Calculated properties

thermal ALD of Ir on Ir(211) using Ir(EtCp)(COD) and H2O, doses: 10 Pa for 2 s then 100 Pa for 10 s, with 5 s purges, cod: 1,5-cyclooctadiene by a mean-field microkinetic model on r2SCAN+rVV10//rev-vdW-DF2 (worse than guessing on published processes) (remark: this model missed its lab check; every site acts as a step edge in the model; the precursor already loosens a ligand as it lands; the model has no sink for the precursor's carbon, so any that stays limits growth) -> lowest temperature of the ALD window (scanned from 50 to 400 °C) 350 °C